DFT results

| crystal | symmetry | case | method | ionization energy [eV] |
|---|---|---|---|---|
| ScInGa2N4 (010) surface | C2/m | 7.8 Å slab | TASK | 4.17 |
| Ba2MgH6 (111) surface | Fm-3m | 18.4 Å slab | rev-vdW-DF2 | 3.94 |